{"formula": "Na2PdH6", "sg": "Fm-3m", "xc": "PET-OMat-S (machine-learned potential)", "shear modulus (VRH average) [GPa]": 13.85, "Young's modulus (Voigt–Reuss–Hill average) [GPa]": 34.37, "elastic modulus C11 [GPa]": 39.55, "elastic modulus C12 [GPa]": 13.37, "elastic modulus C44 [GPa]": 14.38, "isotropic Poisson ratio (VRH)": 0.241}
{"formula": "HfTiS4", "sg": "P21", "case": "(100) surface, 11.6 Å film", "xc": "BLYP", "electron affinity χ [eV]": 5.0}
{"formula": "CrCuAl", "sg": "P4/nmm, No. 129", "case": "(110) facet, 8.3-Å-thick slab", "xc": "PBEsol", "D(E) averaged from about 0.2 eV below to about 0.2 eV above E_F [states/eV per atom]": 0.650}
{"formula": "BaYCuNiO₅", "sg": "P4mm, No. 99", "case": "Oᵢ⁰, 36 atoms per supercell", "xc": "r2SCAN", "max. displacement of host atoms [Å]": 0.179}
{"formula": "NiO₂", "case": "2D sheet", "xc": "HSEsol", "ionization potential (IP) [eV]": 9.9}
{"formula": "CdHg2SeTe2", "sg": "Cm", "xc": "PBEsol", "lattice parameter a [Å]": 7.790, "b lattice parameter [Å]": 13.49, "c [Å]": 7.384}
{"formula": "YPdGe₂", "sg": "P2₁/m, No. 11", "case": "Hf_Y, 1 out of 8", "xc": "HSE06", "D(E) averaged from about 0.4 eV below to about 0.4 eV above E_F [states/eV per atom]": 0.260}
{"formula": "Sr4Al6O12S", "sg": "I-43m", "xc": "GW (G₀W₀@r2SCAN)", "calculated largest spacing between adjacent energy levels near the Fermi level [eV]": 5.667, "calculated ε(lowest unoccupied) − ε(highest occupied) [eV]": 5.667}